First-principles data

- Cu2WS2Se2, 2D sheet, -1.6% biaxial strain in its plane: DFT-PBE hole effective mass (harmonic mean over directions) 0.502 m₀